Calculated properties

[r2SCAN] amorphous phase of In-Ga-Zn-O with 2:3:1 cation stoichiometry, In atom (neighbours O at 2.08, 2.13, 2.16, 2.22 and 2.22 Å; nearest metal Zn at 3.22 Å; 2.46 Å from the defect) at an O vacancy (charge +1; the missing O was bonded to 2 In and 1 Ga; nearest metals Ga at 1.8 Å, In at 2.5 Å, In at 2.5 Å, Zn at 2.9 Å and Ga at 3.0 Å) (remark: not checked against measurements; a learned potential made the glass; it may ionize in a larger cell; this method's Ga and In couplings were 30 to 70% too small in two measured radicals; the isotropic part lacks core polarization; this form is never the stable one in HSE06): Fermi contact term for ¹¹⁵In = 403 MHz, smallest-magnitude principal value of the ¹¹⁵In hyperfine tensor = 394 MHz, second-strongest principal hyperfine coupling to the indium-115 nucleus = 395 MHz, largest-magnitude principal value of the ¹¹⁵In hyperfine tensor = 421 MHz
[r2SCAN] amorphous oxide of Ga and Zn in the atomic ratio 2:1, Ga atom (neighbours O at 1.82, 1.83, 1.83 and 1.85 Å; nearest metal Zn at 3.03 Å; 4.66 Å from the defect) at an O vacancy holding one H (charge 0; as H on metal; the missing O was bonded to 3 Ga; nearest metals Ga at 1.7 Å, Ga at 1.7 Å, Ga at 2.0 Å, Ga at 3.3 Å and Zn at 3.4 Å) (remark: a learned potential made the glass; this form is never the stable one in HSE06): s-channel spin population in the atom's projector augmented-wave sphere = 0.002 electrons, p-projected spin density integrated over the atomic PAW sphere = 0.002 electrons, net spin of d character in the atom's projector augmented-wave sphere = 0.001 electrons
[r2SCAN] ruthenium in place of an tungsten atom in amorphous Ru46W28N26, site-averaged (remark: not checked against measurements; a learned potential made the glass; only 2 sites gave a value; sites were chosen for an easy hop of the host's atom): attractive interaction energy with a neighbouring W vacancy (negative if repulsive) = 0.01 eV
[detailed balance with unit sticking on rev-vdW-DF2] cyclo[CH2CH2CH2CHCH](ads) on Mo(111) (remark: this method missed its lab check on binding energies): log10 of the desorption rate constant in s⁻¹ at 200 °C = -0.2, log10 of the desorption rate constant in s⁻¹ at 300 °C = 3.0, log10 of the desorption rate constant in s⁻¹ at 400 °C = 5.2
[r2SCAN with HSE06 band edges] alpha-AlF3 (space group R-3c), Ge on Al's site (remark: a further charge may be stable; this method missed its lab check): q_max (stable charge states) = 1 e, lowest stable charge state q = -1 e
[r2SCAN with a full core hole] amorphous phase of In-Ga-Zn-O with 10:1:1 cation stoichiometry, O atom (neighbours Zn at 1.92 Å (which has 4 O), In at 2.07 Å (6 O), In at 2.11 Å (6 O)), quenched, defect-free, sample ID 3, 1 eV broadening applied, energy calibrant: measured ZnO peak (remark: such values missed their lab check; a learned potential made the glass): onset energy of the oxygen K-edge NEXAFS spectrum at the 0.25 Mb level = 530.95 eV, center of gravity of the O K-edge absorption from 528 to 548 eV = 538.49 eV, position of the 1st of 3 absorption peaks at the O K edge = 532.8 eV, O K-edge XAS peak position (peak 2 of 3) = 535.7 eV, O K-edge XAS peak energy E_peak (3rd of 3) = 538.2 eV
[HISS] a regular C-C bond near the interface of SiO2 on the polar faces of 4H-SiC (model 4), 1.1 Å into the 4H-SiC from interface 1, the Si face, (0001), of 4H-SiC against SiO2 (remark: one site in one model; the defect moves or rebonds away from this site; the same calculation in HSE06 missed its lab check): +2/0 CTL referenced to the 4H-SiC VBM = 0.29 eV
[CCSD(T)//PBE0-D3(BJ)] gas-phase reaction ZnH(hmds) → Zn + SiMe3(NHSiMe3), hmds: bis(trimethylsilyl)amido (remark: not checked against measurements): reaction enthalpy at 298 K = 50.8 kJ mol⁻¹
[r2SCAN+rVV10] ZnF2(110) facet, top Zn atom (originally bonded to 5 F) carrying 1 TMEDA (TMEDA = tetramethylethylenediamine), cell area 1.65 nm²: Bader charge on Zn = 1.46 e, sum of the Bader charges of the ligands = 0.31 e, outward displacement Δz of the zinc atom = 0.34 Å, shortest bond distance from the Zn atom to the surface = 2.04 Å, number of bonds still linking the Zn atom to the surface = 5
[rev-vdW-DF2] clean Cu(111), ordered monolayer of the thiol C7H8S (R-SH → RS* + ½ H2, R = benzyl), coverage 5.21 molecules nm⁻², 2 per surface cell (remark: without the metal adatoms that real thiolates bind): average number of bonds to the surface = 2.5 per molecule, avg. bond length, adsorbate S to substrate Cu = 2.37 Å
[PBEsol ΔSCF on r2SCAN+rVV10 geometries] a-InGaZnO4 (6.9 OH/nm²), Cl atom (bonded to Ga of the surface; accepting an H bond from O) of reacted TaCl5 (split into Cl4Ta (on In and O) and Cl (on Ga)), θ = 0.86 nm⁻² (remark: its lab check passed, but had no case like this; one small patch, and a learned potential made the glass; the surface is metastable, as it has a lower form; other products may be lower): E_B(Cl 2p3/2) (adsorbate-free surface E_vac = 0, calibrated to one experimental line) = 202.90 eV
[r2SCAN] amorphous phase of In-Ga-Zn-O with 1:3:6 cation stoichiometry, O atom (bonded to 1 In, 1 Ga and 1 Zn; 1.61 Å from the defect) at interstitial H (charge +1; as a hydroxyl; nearest metals Ga at 2.4 Å, In at 2.6 Å, In at 2.6 Å, Zn at 2.7 Å and Zn at 2.9 Å) (remark: not checked against measurements; a learned potential made the glass; without the cell's charged background, about 0.2 eV higher per unit of positive charge; with the core hole its sign may differ): initial-state ΔBE(O 1s) vs. the O mean in the defect-free film = 0.46 eV, initial-state contribution to the O 1s binding energy shift, referenced to the same atom with no defect present = 0.47 eV
[RPBE//rev-vdW-DF2] elementary step CH2C(O)CHC(C)O* + * → CH2C(O)CHCO* + C* on Ru(0001) (remark: not checked against measurements): reaction energy for separately adsorbed reactants and products = -0.49 eV
[r2SCAN-D4//ωB97X-D3(BJ)] the gas-phase dissociative ionization e⁻ + SiCl3 → SiCl2 + Cl⁺ + 2 e⁻ (remark: not checked against measurements): minimum energy thermochemically required for the reaction at 0 K = 16.17 eV
[a mean-field microkinetic model on RPBE//rev-vdW-DF2 (worse than guessing on published processes)] thermal ALD, film: Al3Ta, starting surface: Al3Ta(110), Al-terminated, pulse sequence: TaBr5, Al(CH3)3, doses: 10 Pa for 2 s then 100 Pa for 10 s, with 5 s purges (remark: this model missed its lab check; saturation is unsure, as dense layers rebuild the surface; no growth of Al3Ta; that may be false, as this functional puts deposition too far uphill): net number of Al atoms deposited per unit area per cycle at 200 °C = 0.00 atoms/nm², net number of Ta atoms deposited per unit area per cycle at 200 °C = 0.00 atoms/nm²
[LAK on r2SCAN geometries] amorphous phase of In-Ga-Zn-O with 1:4:1 cation stoichiometry, H on metal at an O vacancy holding two H (charge 0) (remark: such values missed their lab check, which had only other elements; a learned potential made the glass): ²H nuclear quadrupole coupling constant C_Q (mean absolute value, 4 sites) = 0.083 MHz, smallest absolute ²H quadrupole coupling constant C_Q among 4 sites = 0.072 MHz, ²H nuclear quadrupole coupling constant C_Q (absolute value, maximum over 4 sites) = 0.100 MHz, spread (1 s.d.) in the absolute value of the nuclear quadrupole coupling constant C_Q of ²H among 4 sites = 0.013 MHz
[rev-vdW-DF2] reaction Rh(CH2CHCH2)(CO)2(g) → Rh(s) + 11/4 C(s) + CO2(g) + 5/4 CH4(g) (remark: this method missed its lab check, putting depositions too far uphill): E_elec(products) − E_elec(reactants) = -2.98 eV, ΔG at 200 °C with each gas at 1 bar = -3.39 eV, ΔG at 300 °C with each gas at 1 bar = -3.47 eV, ΔG at 400 °C with each gas at 1 bar = -3.55 eV
[r2SCAN+rVV10] porous organosilicate glass (SiCOH) with two methyl groups to three Si (modelled as Si27C18O45H54), reaction Si-CH3 + HCl → Si-Cl + CH4 of one molecule with one Si-CH3 bond, at one 1.83 Å bond picked as typical, with the attacked Si bonded to 3 O and 1 C, and the leaving C to 3 H and 1 Si at angles of 110°, 110° and 112° to the bond (remark: this method missed its lab check on reaction energies; the glass is a bond-switching model): G(products) − G(reactants) at 25 °C with the by-product in the gas phase and each gas at 1 bar = -0.92 eV, G(products) − G(reactants) at 400 °C with the by-product in the gas phase and each gas at 1 bar = -0.87 eV, G(products) − G(reactants) at 900 °C with the by-product in the gas phase and each gas at 1 bar = -0.78 eV
[ωB97X-D3(BJ)] gaseous Fe(CO)(NO), name: carbonyl(nitrosyl)iron: iron–carbon distance = 1.837 Å, iron–nitrogen distance = 1.743 Å, θ_C-Fe-N = 136 deg
[ωB97M-V without VV10//ωB97X-D3(BJ)] gaseous Y(OMe)2, name: dimethoxoyttrium: permanent electric dipole moment = 0.04 D
[transition-state theory on HSE06-D3(BJ)//r2SCAN+rVV10 with a CCSD(T) cluster correction] (000-1)-oriented 4H-SiC with an otherwise H-saturated surface, reaction H(g) + SiH2Cl* → SiH2* + HCl(g) (abstraction by a radical) at a surface C atom, H adsorbed on a neighboring C atom, simulation cell of 0.98 nm² (remark: r2SCAN+rVV10 missed its lab check on barriers): log10 reaction rate (s⁻¹ per free site, from the gas, 1 Torr, 1100 °C) = 2.5, log10 reaction rate (s⁻¹ per free site, from the gas, 1 Torr, 1350 °C) = 3.0, log10 reaction rate (s⁻¹ per free site, from the gas, 1 Torr, 1600 °C) = 3.4
[PBEsol] ZrO2:(Y,Nb) in the polar Pca2₁ phase, on 6.25% and 6.25% of cation sites respectively, epitaxial constraint: polar phase (001), biaxial strain 0%, orientation of lowest energy for this phase, 1 SQS, Zr28Y2Nb2O64 (remark: not checked against measurements): energy difference from the polar Pca2_1 film, E − E_film(Pca2_1) = 0.0 meV per formula unit
[r2SCAN+rVV10//rev-vdW-DF2] WO(C2H5)F3 on W(110) (remark: the same calculation in rev-vdW-DF2 missed its lab check): formation energy relative to W(s), CH4(g), HF(g), H2O(g) and H2(g) = -3.63 eV
[r2SCAN + one-dimensional multiphonon theory with HSE06 coupling] aluminum nitride (AlN), Ge_N, μ_tot(q = +3) = 2 μB, μ_tot(q = +2) = 3 μB (remark: one charge is never the lowest (negative U); a lower electronic state was found; other routes probably dominate; such values missed their lab check badly, and real capture can be far faster): direct multiphonon-emission cross section for conduction-band electron capture at 300 K, q = +3 = 2.3e-23 cm²